Formula & System & Functional & Remark & ¹⁷O C_Q [MHz] \\
\hline
InGaZnO4 (amorphous, low density, 5.24 g/cm³) & O atom (bonded to 2 In, 1 Ga and 1 Zn at 1.93 to 2.26 Å), no defects, quench #5 & r2SCAN with semicore states & such values missed their lab check; a learned potential made the glass & 2.40 \\